Compound, Space group, Functional, Heat of formation [eV/atom], experiment
o-HfO2, Pca21, r²SCANh, -3.81, "HfO2 (monoclinic, P21/c): formation enthalpy = -1144.7 kJ/mol (298 K)"
PrSeI, Pnma, PBE, -1.63, -
ZnTlCl4, P-3, r2SCAN, -1.15, -
rhombohedral perovskite CeBaO3, -, r2SCAN, -3.42, "CeBaO3 (perovskite, Pnma): formation enthalpy = -1688.6 kJ/mol (powder, 298 K, solution calorimetry)"
AlKCs2F6, P1, r2SCAN, -3.41, -
MoWO4, Cmmm, r²SCAN+U, -2.11, -
Fe2NaKO4, Pc, PBE, -1.50, -
CaSnB2O6, R-3c, r2SCAN, -2.62, -